Calculated properties

HSE06 gives KSbSr (F$\bar{4}$3m) a calculated VBM–CBM gap of 1.94 eV.